Simulation summary

Q: What does DD-PBE0 on HSE06 geometries give for the Al_Y–Hf_Y complex in cubic yttrium sesquioxide (No. 206) (charge 0, spin 1/2, on the Y site with 6 O at a mean 2.28 Å and the Y site with 6 O at a mean 2.28 Å, about C1 symmetry, nucleus: Y with 6 O at 2.30 to 2.36 Å, 3.77 Å from the atom with the most spin)?
A: The Voronoi spin population of the atom is 0.156 electrons.

Task: estimate the PBEsol with spin-orbit coupling result for monolayer In2S2Se in the α-In2Se3 structure with atomic sequence S–In–Se–In–S from bottom to top (geometry optimized from a polar guess, CN 4 metal at the bottom and CN 6 metal at the top) (remark: not checked against measurements; another form is lower than the polar one).
Answer: Γ-point valence band edge referenced to the upper vacuum level -6.492 eV and vacuum-aligned CBM at the Gamma point (top-side vacuum reference) -5.843 eV

Task: estimate the r2SCAN on HSE06 geometries result for F on O's site next to N on O's site in hexagonal La2O3 (P-3m1) (charge -1, spin 1/2, on the O site with 6 La at a mean 2.73 Å and the O site with 4 La at a mean 2.39 Å, about Cs symmetry) (remark: this charge is never the stable one; the defect's images may have set the spin's place).
Answer: sum of F atomic spin populations 0.01 electrons, sum of La atomic spin populations 0.54 electrons, sum of N atomic spin populations 0.06 electrons and sum of O atomic spin populations 0.39 electrons

Q: What does r2SCAN+rVV10 give for the reaction O-Sb(OEt)2* + Te(SiMe3)2 → O-Sb(OEt)(Te(SiMe3))* + SiMe3(OEt) (ligand swap with a co-reactant; following O-H* + Sb(OEt)3 → O-Sb(OEt)2* + EtOH; the grafted Sb is bonded to one O of the surface) on α-cristobalite SiO2(101) with 4.9 single silanols per nm² (1.63 nm² cell) (remark: not checked against measurements; includes a rearrangement after desorption)?
A: The energetic span δE, max(E_j − E_i) with state j after state i, desorption included is 0.87 eV.

Task: estimate the rev-vdW-DF2 with HSE06 band edges result for Li on B's site in cubic BAs (F-43m) (with the pure elements as reservoirs) (remark: not checked against measurements).
Answer: formation energy with the Fermi level at midgap 1.80 eV and equilibrium charge state for a mid-gap Fermi level -1 e

Q: What does PBEsol ΔSCF on r2SCAN+rVV10 geometries give for a C atom (in CH3; bonded to 3 H, and to Al of the surface) of reacted SiMe3(NMe2) (split into C4H12NSi (on Al and O) and CH3 (on Al)) on bare amorphous Al2O3 (coverage 0.90 per nm²) (remark: not checked against measurements; one small patch, and a learned potential made the glass; other products may be lower)?
A: The ΔBE(C 1s) vs. C bonded to 3 H and 1 Si in Me3SiNMe2(g) is -0.67 eV.

Task: estimate the r2SCAN+rVV10 result for the band of the umbrella of CH3 bonded to Si (3 modes per cell) at the reacting site after the step O-H* + SiMe3(NMe2) → O-SiMe3* + HNMe2 on β-Si3N4(0001) with 6.0 OH and 6.0 NH per nm² (1.5 nm² cell) (remark: such values missed their lab check in r2SCAN+rVV10; the product may have lower forms).
Answer: harmonic frequency ω of the band's lowest-frequency mode 1274 cm^-1, harmonic wave number of the uppermost mode in the band 1285 cm^-1, vibrational wavenumber (harmonic, probing field normal to the surface) 1283 cm^-1 and infrared absorption wavenumber (harmonic approx., in-plane field) 1276 cm^-1

Task: estimate the ωB97M-V without VV10//ωB97X-D3(BJ) result for gaseous Zr(NCO)(NMe2)3 (name: tris(dimethylamido)(isocyanato)zirconium) (remark: not checked against measurements).
Answer: isotropic static electronic polarizability 25.7 Å^3

Task: estimate the r²SCAN result for an O atom (bonded to 2 In and 2 Zn; 3.55 Å from the defect) at an O vacancy holding two H (charge +2; as one H on metal and a hydroxyl; the missing O was bonded to 3 In and 1 Zn; nearest metals In at 2.1 Å, In at 2.1 Å, In at 2.6 Å, Zn at 2.9 Å and In at 3.2 Å) in amorphous In-Zn mixed oxide with a molar In-to-Zn ratio of 2:1 (remark: not checked against measurements; a learned potential made the glass; without the cell's charged background, about 0.2 eV higher per unit of positive charge; with the core hole its sign may differ).
Answer: initial-state ΔBE(O 1s) vs. the O mean in the defect-free film -0.08 eV and initial-state O 1s core-level binding energy shift relative to the same atom in the defect-free structure 0.16 eV

Task: estimate the HSE06-D3(BJ)//r2SCAN+rVV10 result for the reaction CH3* + H* → CH4(g) (recombinative desorption) at facing atoms of two dimer rows (Ge-CH3 and Ge-H) on otherwise clean silicon (001)-(2×1) surface (surface supercell of 2.36 nm²) (remark: not checked against measurements; a bare dimer is flat rather than buckled in some state; a state with two lone dangling bonds may have a lower, spin-polarized form; includes a rearrangement after desorption; its electronic state is in doubt).
Answer: E_des (product) -0.42 eV

Task: estimate the PBEsol result for a lone Al adatom at a square-microfaceted A step on Os(0001) (remark: the same calculation in r2SCAN+rVV10 missed its lab check on barriers).
Answer: migration barrier on the upper terrace, by hopping 0.192 eV, edge-diffusion activation barrier at the lower step edge (hop mechanism) 0.813 eV, hopping barrier for interlayer transport down the step, measured from the upper-edge site 0.164 eV and E_ES (hopping), descent saddle relative to terrace saddle 0.085 eV

Q: What does LAK on r2SCAN geometries give for an O atom (bonded to 1 Ga and 2 Zn; 3.19 Å from the defect) at interstitial H (charge -1; as a hydroxyl; nearest metals In at 2.4 Å, Zn at 2.4 Å, In at 2.5 Å, Ga at 2.6 Å and In at 3.1 Å) in amorphous In-Ga-Zn oxide (In:Ga:Zn = 3:2:1) (remark: such values missed their lab check; a learned potential made the glass; metals trap two of the electrons, and in HSE06 such forms are almost never as stable as charge +1; the sign means little, as η is near 1)?
A: The C_Q(¹⁷O) is 3.89 MHz.